{"compound": "gaseous WBr5", "system": "10 Pa in 100 Pa of N2", "method": "r²SCAN-D4//PBE0-D3(BJ)", "remark": "not checked against measurements; spin-orbit coupling is treated only roughly; a ground state's spin is unsure", "log10 of the equilibrium fraction of formula units present as monomers at 100 °C": 0.0, "log10 of the equilibrium fraction of formula units present as monomers at 200 °C": 0.0, "log10 of the equilibrium fraction of formula units present as monomers at 300 °C": 0.0, "log10 of the equilibrium fraction of formula units present as monomers at 400 °C": 0.0}